formula & space group & system & functional & remark & ΔE$_{sub}$ [eV] \\
\hline
coesite (SiO2) & C2/c & Zn substituting for Si (site 1 of 2), 1 in 8 & PBEsol & - & 9.02 \\
Ca2HfPt7P3 & F222 & Co substituting for Pt (site 2 of 4), 1 in 14 & r²SCAN & - & 1.32 \\
In$_2$GaP$_2$As & Cm, no. 8 & Si-for-P substitution (Si$_{\mathrm{P}}$) (site 2 of 4), sublattice concentration 1/12 & r²SCAN+SOC & doubtful: it includes the strain energy of another functional's geometry & 1.93 \\
Sc$_3$Sb$_2$Te & C2/m, no. 12 & Mn-for-Sb substitution (Mn$_{\mathrm{Sb}}$), sublattice concentration 1/10 & MACE-MPA-0 (machine-learned potential) & - & 3.33 \\
La$_5$Pd$_2$Al & Fmmm, no. 69 & Ge-for-Al substitution (Ge$_{\mathrm{Al}}$), sublattice concentration 1/4 & r²SCAN & - & -1.22 \\
Sc$_2$Pt$_3$CuSi$_4$ & P$\bar{4}$m2, no. 115 & Ag-for-Pt substitution (Ag$_{\mathrm{Pt}}$) (12-fold site), sublattice concentration 1/12 & LDA & doubtful: it includes the strain energy of another functional's geometry & 1.80 \\
D022 NbPd$_3$ & - & Al-for-Pd substitution (Al$_{\mathrm{Pd}}$) (site 2 of 2), sublattice concentration 1/27 & PBEsol & - & -0.19 \\
SrY$_2$Al$_9$ & R$\bar{3}$m, no. 166 & Ba-for-Sr substitution (Ba$_{\mathrm{Sr}}$), sublattice concentration 1/4 & PBEsol & - & -0.02 \\
TaNb$_2$MoCo$_8$ & P3m1, no. 156 & Rh-for-Co substitution (Rh$_{\mathrm{Co}}$) (site 2 of 4), sublattice concentration 1/24 & r²SCAN & doubtful: it includes the strain energy of another functional's geometry & -0.18 \\
cubic dimagnesium germanide & - & Cl-for-Ge substitution (Cl$_{\mathrm{Ge}}$), sublattice concentration 1/16 & LDA & - & 0.21 \\
Cu2Ti3CrS8 & R-3m & Sb substituting for S (next to 1 Cu and 3 Ti), 1 in 16 & MACE-MPA-0 (machine-learned potential) & not the ground state & 2.38 \\
β-B$_3$Si & - & Sn-for-Si substitution (Sn$_{\mathrm{Si}}$) (site 2 of 2), sublattice concentration 1/8 & rMS-RPBEl & - & 1.13 \\
VRh$_2$Ga & P4/mmm, no. 123 & Ru-for-Rh substitution (Ru$_{\mathrm{Rh}}$), sublattice concentration 1/16 & rev-vdW-DF2 & doubtful: it includes the strain energy of another functional's geometry & 0.51 \\
Ba$_2$SiTe$_4$ & P2$_1$/m, no. 11 & Sr-for-Ba substitution (Sr$_{\mathrm{Ba}}$) (site 2 of 2), sublattice concentration 1/8 & r²SCAN+SOC & - & 0.57 \\
SrCu$_2$O$_2$ & I4$_1$/amd, no. 141 & S-for-O substitution (S$_{\mathrm{O}}$), sublattice concentration 1/20 & r²SCAN & - & 1.67 \\
IrRh$_5$Al$_6$ & C2/m, no. 12 & Ga-for-Al substitution (Ga$_{\mathrm{Al}}$) (next to 2 Ir and 6 Rh), sublattice concentration 1/18 & PBEsol & - & 0.84 \\